First-principles data

DFT (PBEsol) run on WMo2Si6 [Immm], (001) surface, 14.4 Å film finished: density of states within about 0.2 eV of the Fermi energy = 0.427 states/eV per atom
DFT (PBE) run on orthorhombic MgSiN2 [Pna21], neutral N vacancy (site 2 of 2), 32-atom cell finished: total magnetic moment per cell = 0.999 Bohr magnetons, largest single-site spin moment (m_max) = 0.139 Bohr magnetons
DFT (PBE) run on cubic ZrCu2Cd(110) slab [No. 225], 6.8 Å film finished: γ_surf = 1.54 J/m^2
DFT (LDA) run on tetragonal CsCdI2Br [No. 123] (remark: doubtful: the gap is so narrow that the bands may be crossed or inverted) finished: calculated band gap = 0.03 eV
PBE+D3 run on InAs, neutral indium-site vacancy (V_In), 32-atom cell, As-rich finished: E_f = 2.90 eV
PET-OMat-S (machine-learned potential) run on SnGe2 [P-3m1], neutral Sn-on-Ge antisite (next to 4 Ge), 24-atom cell, Ge-rich finished: E_f = -0.17 eV
SevenNet-l3i5 (machine-learned potential) run on trigonal ordered Ta0.75Nb0.25NBr [No. 156] (remark: doubtful: it includes the strain energy of another functional's geometry) finished: E_f = -0.49 eV/atom
RPBE run on orthorhombic HfTe5 [No. 63], nanosheet, 2 layers finished: vacuum work function = 4.21 eV
DFT (PBE) run on hexagonal NbGe2 [No. 180] finished: volumetric mass density = 8.011 g/cm^3, mean nearest-neighbor separation = 2.691 Å, a = 5.003 Å, c-axis lattice parameter = 6.832 Å, avg. distance from Nb to its 10 NNs = 2.814 Å; vs experimental value: density = 8.2 g/cm³ (CrSi2 type, x-ray density), a = 4.966, c = 6.781 Å (hexagonal, X-ray diffraction)
DFT (PBE) run on In4AlP3Sb2 [R3m], (010) surface, 4.3 Å film finished: IP = 5.11 eV
PW91 run on TiCu, (001) surface slab, about 12 Å thick finished: vacuum work function = 4.15 eV
PBE+D3(BJ) run on hexagonal NbWSe4 [No. 187], bismuth substitutional on tungsten (Bi_W), 1 in 4 finished: density of states within about 0.4 eV of the Fermi energy = 0.571 states/eV per atom
DFT (PBE) run on orthorhombic TaW(100) slab [No. 65], 4.8 Å film finished: vacuum work function = 3.72 eV
DFT (PBEsol) run on BSb [F-43m] finished: cell volume per atom = 17.9 Å3/atom
PET-OMat-S (machine-learned potential) run on Al2B2P3N [P3m1] finished: compression modulus = 122 GPa
DFT (LDA) run on hexagonal ordered Si0.5Ge0.5 [No. 186], lead substitutional on germanium (Pb_Ge) (site 1 of 2), 1 in 16 (remark: doubtful: it includes the strain energy of another functional's geometry) finished: substitution energy E_sub = 1.09 eV